First-principles data

HSE06 gives Nb2CaSe4 [Pbcm] a theoretical energy gap of 1.0 eV.